Calculated properties

## ZrCl3/D0_23-ZrAl3(110) (Al-terminated)
rev-vdW-DF2 results
change in zero-point energy upon adsorption: 0.02 eV
net QTAIM charge on the adsorbate: -0.87 e
adsorption-induced work function shift Δφ for a surface area of 1.47 nm² per adsorbate: 0.15 eV
highest unscaled harmonic adsorbate frequency ω_max: 316 cm-1

## bare monoclinic HfO2(001) substrate, ordered monolayer of the thiol C6H5F9S (R-SH → RS* + H*, R = 1H,1H,2H,2H-perfluorohexyl, H* on a surface anion), 2.53 molecules per nm², 2 per cell
r2SCAN+rVV10 on rev-vdW-DF2 geometries results
remark: not checked against measurements; the surface may rebuild to a lower form
SAM formation energy per molecule vs the unfunctionalized surface and gas-phase precursor (negative if exothermic): -2.43 eV